Task: estimate the WC result for a neutral Si-site vacancy (V(Si)) (site 3 of 3) in monoclinic Hf1 O8 Si3 (space group P2, monoclinic) (24-atom simulation cell).
Answer: net spin magnetisation per cell 4 μB and maximum spin magnetic moment on a single atom 0.415 μB

Task: estimate the HSE result for the neutral Cu interstitial (Cuᵢ) in wurtzite MgSe (36-atom simulation cell) (remark: doubtful).
Answer: net spin magnetisation per cell 1 μB

Q: What does revPBE give for N at the O position (N(O)) (6-fold site) in tetragonal Hf1 O6 Sr2 Ti1 (space group I4/m, tetragonal) (doped with 16.7% nitrogen)?
A: The net spin magnetisation per cell is 1 μB and the maximum spin magnetic moment on a single atom is 0.544 μB.

Task: estimate the rVV10 result for a neutral O-site vacancy (V(O)) (site 1 of 6) in monoclinic Mo1 O6 W1 (space group Pm, monoclinic) (32-atom simulation cell) (remark: doubtful).
Answer: net spin magnetisation per cell 0.222 μB and maximum spin magnetic moment on a single atom 0.051 μB

Task: estimate the GGA-PBEsol result for a neutral Li interstitial in YAlO3 (space group R3) (40-atom cell).
Answer: net spin magnetisation per cell 1 μB and maximum spin magnetic moment on a single atom 0.151 μB

Q: What does GGA-PBEsol give for a neutral Al-site vacancy (V(Al)) (site 3 of 3) in monoclinic Al3 As2 Ga1 Sb2 (space group Pm, monoclinic) (32-atom simulation cell) (remark: doubtful)?
A: The net spin magnetisation per cell is 0.019 μB and the maximum spin magnetic moment on a single atom is 0.002 μB.

Q: What does GGA-PBE give for a neutral Al vacancy (next to 1 As and 3 P) in Al2PAs (space group R3m) (under -1% of biaxial strain in the (0001) plane ({111} on the underlying cubic axes), 28-atom cell) (remark: doubtful: the moment doesn't fit the electron count, so bands are partly filled on this k-mesh)?
A: The net spin magnetisation per cell is 1.645 μB and the maximum spin magnetic moment on a single atom is 0.112 μB.

Task: estimate the HSE result for As at the S position (As(S)) (4-fold site) in a sheet of Hf1 S3 (doped with 8.33% arsenic) (remark: doubtful).
Answer: net spin magnetisation per cell 0.111 μB and maximum spin magnetic moment on a single atom 0.030 μB